First-principles data

## AgI [Cmcm]
r²SCAN+rVV10 results
formation energy from the elements: -0.20 eV/atom
measured: AgI (phase not stated): formation enthalpy = -61.84 kJ/mol (298 K)

## TcO3F [P21/c]
r²SCAN+rVV10 with independent particles and HSE06's gap, at long wavelengths results
long-wavelength birefringence in the independent-particle approximation: 0.184
index of refraction n(λ → ∞) at the independent-particle level: 2.01

## Ir3SZr5 [P63/mcm]
r²SCAN results
calculated density: 10.65 g/cc
decomposition energy ΔEd (compound minus competing phases): 60 meV/atom
atomization energy per atom: 6.91 eV/atom
electronic DOS g(EF): 0.54 per eV per atom

## Ge2Th [Cmmm]
PBEsol results
line resistivity at 8 nm linewidth and 300 K (square cross-section): 48.0 uOhm cm